DFT results

Calculations on YCoC2 (Amm2) with DFT (r2SCAN) yield a crystallographic density D_x of 5.98 g/cm³, an energy above the convex hull of competing phases of 5 meV per atom, an atomisation energy per atom of 6.40 eV atom⁻¹ and a DOS at E_F of 0.35 per eV per atom.
With DFT (PBE), we obtain for the (100) surface of B2 HfRu (Pm-3m) a γ_surf of 2.47 J/m2.
With ΔSCF r²SCAN with Berry-phase dipoles, we obtain for OV⁰ (Sn+Sn+Sn cap) in 3C-SiC at strain ε = (+0.8, +0.8, −1.5)% a Stark-shift dipole moment in the z direction of 0.0584 D.
Calculations on the (021) surface of MgNiGa2 (Cmcm) (no spin) with DFT (r2SCAN) yield a work function φ of 4.01 eV.
With r²SCAN+rVV10, we obtain for a (010)-oriented surface of BaLa4Pt4Au (No. 63) a work function φ of 2.39 eV.
Calculations on Y2MgSe4 spinel with DFT (r2SCAN) yield a crystallographic density D_x of 4.38 g/cm³, an energy above the convex hull of competing phases of 2 meV per atom and an atomisation energy per atom of 4.86 eV atom⁻¹.
With DFT (r2SCAN), we obtain for NiAs-type vanadium monophosphide (No. 194) an E_f of -0.92 eV atom⁻¹. Measurements on it find a formation enthalpy of -255.2 kJ/mol (298 K).
With r²SCAN+rVV10, we obtain for RhSeF (No. 12) an E_f of -1.11 eV atom⁻¹.
With DFT (r2SCAN), we obtain for DyCo2RuB2 (No. 65) (remark: 4f moments left out) a highest magnetic moment on any atom of 0.77 μB, a volume magnetization μ_0M of 0.00 T, an absolute DOS spin polarization at E_F of 0.0 % and an energetic preference for ferromagnetism over the lowest-lying alternative ordering of -15 meV per magnetic atom.
With r²SCAN+rVV10, we obtain for Bi2PoO4Cl2 (No. 139) a net spin moment of 0.00 μB/atom.
With DFT (r2SCAN), we obtain for NaMgH3 (Fd-3m) a net spin moment of 0.00 μB/atom.
Calculations on Mg2ZnF6 (P42/mnm) with hybrid DFT (HSE06) yield a calculated E_g of 8.03 eV.
With hybrid DFT (HSE06), we obtain for half-Heusler LuNiBi a calculated E_g (direct) of 0.87 eV.
Calculations on CdSO4 (I41/a) with DFT (r2SCAN) yield a crystallographic density D_x of 5.17 g/cm³ and an atomisation energy per atom of 4.05 eV atom⁻¹. Measurements on CdSO4 (Pmn21) find a density of 4.691 g/cm³ (given as specific gravity).
With r²SCAN+rVV10, we obtain for MgHgGeS4 (I-4) a calculated E_g of 2.03 eV.
Calculations on the Si–O–Si dimer with NC– on the left Si atom and –H on the right with DFT (PBE) yield a strain and steric energy penalty of 0.33 eV per dimer and an ionization energy (IE) of 6.87 eV.